With hybrid DFT (HSE06), we obtain for the point defect $\mathrm{Tl_{In}}$ in In$_2$Ga$_3$AlSb$_6$ (space group No. 115) (25% Tl) a lattice parameter a of 4.445 angstrom, a cell length c of 18.89 angstrom, an average bond length at the dopant site (4 nearest neighbors) of 2.837 angstrom and a per-atom volume change ΔV/V$_0$ of 0.455 %.
Calculations on Zr2Sn2PtS10 (space group P3m1) with r2SCAN+D3(BJ) yield a lattice parameter a of 3.637 angstrom and a cell length c of 28.68 angstrom.